Calculated properties

formula  symmetry  system  functional  remark  result
L11 NiCu  R-3m  (10-10) surface, 4.3 Å film  PBEsol  -  surface energy γ 2.35 J/m^2
monoclinic CdMgO6Zn4  Cm, #8  -  MACE-MPA-0 (machine-learned potential)  -  polycrystalline shear modulus in the Voigt-Reuss-Hill approximation 34.18 GPa; Young's modulus (Voigt–Reuss–Hill average) 93.36 GPa; ν_H 0.366; longitudinal sound speed in the polycrystalline material 5.543 km/s; polycrystalline shear wave velocity 2.551 km/s; Debye temperature from elastic wave velocities 363.7 K
orthorhombic CoSi4Ti  Amm2, #38  -  r2SCAN  -  lattice constant a 3.582 Å; unit-cell edge length b 3.473 Å; cell length c 12.41 Å; mass per unit volume 4.713 g/cm³; average nearest-neighbor distance 2.421 Å; shortest nearest-neighbor distance 2.378 Å
orthorhombic OZn  Imm2, #44  -4.5% biaxial strain in the (110) plane  PBEsol  -  lattice constant a 3.078 Å; unit-cell edge length b 3.370 Å; cell length c 4.353 Å
Ta2O5  Cmmm  (100) surface, 9.7 Å film  r2SCAN  -  ionisation energy 6.39 eV
monoclinic Cr2S4Ti(001) surface  C2/m, #12  10.6 Å thick  AM05  -  magnetization M 0.40 μ_B/atom
tetragonal As2BaCuNi  I-4m2, #119  -  SevenNet-l3i5 (machine-learned potential)  -  average volume per atom 20.6 Å^3/atom
monoclinic N3Sc2Y  C2/m, #12  titanium incorporated on the scandium sublattice (TiSc) (site 1 of 3), 1 out of 8  revPBE  doubtful: it includes the strain energy of another functional's geometry  energy of substitution 0.48 eV
rhombohedral AlInO6Sc2  R3, #146  neutral scandium monovacancy (VSc) (site 2 of 2), supercell of 40 atoms  PBE  -  mean radial displacement of the defect's first coordination shell (positive outward) 0.179 Å; maximum host-atom displacement 0.320 Å
monoclinic Al3As2P  Cm, #8  -  HSE06@PBE  -  theoretical energy band gap 2.08 eV
InGaO2  -  Cd substituting for In in a sheet, 11.1% Cd  PBE  doubtful: the moment doesn't fit the electron count, so bands are partly filled on this k-mesh  net magnetic moment of the simulation cell (spin only) 0.500 μ_B; maximum site-projected spin moment 0.116 μ_B
orthorhombic Al4AsP2Sb  Pmm2, #25  -  PET-OMat-S (machine-learned potential)  -  bulk modulus B 68 GPa